When a C dangling bond (backed by three Si) with added S near the interface of SiO2 on the polar faces of 4H-SiC (1.0 Å into the 4H-SiC from interface 2, the C face, (000-1), of 4H-SiC against SiO2) is calculated with TASK (remark: one site in one model; a lower structure may be missing; the same calculation in HSE06 missed its lab check), the transition level above valence band of 4H-SiC (+1/0) is 0.31 eV and the transition level above valence band of 4H-SiC (0/-1) is 1.21 eV.